CrIn2O8Te(010) in Cmmm (d_slab = 6.9 Å) was studied in DFT (PBEsol), where its workfunction equals 6.2 eV. GaNb(001) in I4_1/amd (d_slab = 19.7 Å) was studied in r²SCAN+D3(BJ)-ATM, where its workfunction equals 4.0 eV. Within r²SCAN+SOC, Ag2Cu7(110) in Immm (d_slab = 6.3 Å) is found to have a workfunction of 4.6 eV. The (001) surface of ScIrAl2 in Cmcm (7.0 Å film) was studied in DFT (r2SCAN), where its workfunction equals 4.0 eV. Ag7Al(100) in I4/mmm (d_slab = 10.1 Å) was studied in HSEsol, where its workfunction equals 4.3 eV. Within DFT (r2SCAN), Co5Cu(11-20) in P-6m2 (d_slab = 7.4 Å) is found to have a workfunction of 4.4 eV. Ag5Au6In(001) in Immm (d_slab = 18.2 Å) was studied in hybrid DFT (HSE06), where its workfunction equals 4.5 eV. BiFr3(110) in Fm-3m (d_slab = 9.9 Å) was studied in DFT (PBEsol), where its workfunction equals 2.3 eV.